At the r²SCAN+rVV10 level, USm$_{2}$K$_{2}$Se$_{6}$ (space group C2/m) shows a n(K 3p) per atom summed over filled states of 6.0, a centre of gravity of the occupied K 3p states with respect to the top of the valence band of -13.81 eV, a n(Sm 5d) per atom summed over filled states of 1.8, a n(U 6d) per atom summed over filled states of 2.3, a n(U 5f) per atom summed over filled states of 2.9 and a centre of gravity of the occupied U 5f states with respect to the top of the valence band of -0.60 eV.
According to r2SCAN meta-GGA, PdIrV$_{2}$ (space group Pmmn) has a n(V 3d) per atom summed over filled states of 3.8, a centre of gravity of the occupied V 3d states with respect to the Fermi energy of -1.93 eV, a n(Ir 5d) per atom summed over filled states of 8.0, a centre of gravity of the occupied Ir 5d states with respect to the Fermi energy of -3.39 eV, a n(Pd 4d) per atom summed over filled states of 9.1 and a centre of gravity of the occupied Pd 4d states with respect to the Fermi energy of -4.01 eV.